First-principles data

crystal, space group, theory, remark, result
SnEu2Sb2H2, P-4m2, DFT-PBE, -, density 6.65 g/cm³; energy above competing phases 58 meV/atom; cohesive energy 2.95 eV/atom; states at Fermi level 0.83 per eV per atom
Rb2Pt3O4, R-3m, hybrid DFT (HSE06), -, volume 20 Å³/atom
Al13Ni7Ce3Ge6, R3m, DFT (r2SCAN), the magnetic order is undecided, largest atomic moment 1.00 μB; magnetisation 0.08 T; size of the spin polarisation at Fermi level 18 %
Nd3(OH)9·4H2O, Pm, r2SCAN+rVV10, 4f levels left out, computed band gap 4.5 eV
PtPdSc2, Fm-3m, DFT-PBE, -, computed band gap 0.0 eV
Ba2H4P2O6(HPO4), P1, DFT (r2SCAN), -, energy of formation -2.1 eV/atom
RuRbO3, R-3, DFT (r2SCAN), -, energy of formation -1.4 eV/atom
La2SnTe4, I-42d, r2SCAN+rVV10, -, energy of formation -1.4 eV/atom
CuKS, Pnma, r2SCAN+rVV10, -, bulk modulus 20 GPa
BaFe(SO4)2, R-3, r2SCAN+U, the magnetic order is undecided, largest atomic moment 3.53 μB; magnetisation 0.30 T; lead of parallel spins over the best other order 0.0 meV per magnetic atom
Cr4OS5, C2, DFT (r2SCAN), -, density 4.11 g/cm³; cohesive energy 4.31 eV/atom
CsMnVO4, P1, r2SCAN+U, -, density 3.43 g/cm³; energy above competing phases 60 meV/atom
CoLiCl3, R3c, DFT (r2SCAN), -, largest altermagnetic splitting 0.15 eV; lead of the best altermagnetic order over the best other 13.4 meV per magnetic atom
AuAgCs2Cl6, C2/c, r2SCAN+rVV10, -, density 4.46 g/cm³; cohesive energy 2.93 eV/atom
AuCsO2, Cmcm, hybrid DFT (HSE06), -, computed least direct gap 3.75 eV; density 6.03 g/cm³; energy above competing phases -105 meV/atom
SnInRbI6, Imma, r2SCAN+rVV10, -, net moment 0.0 μB/atom